First-principles data

[r²SCAN] Mn5Co (space group Cmmm): ρ_calc = 6.80 g/cc, energy relative to the most stable decomposition products = 52 meV per atom, cohesive energy = 3.54 eV/atom, electronic density of states at the Fermi level N(EF) = 0.66 per eV per atom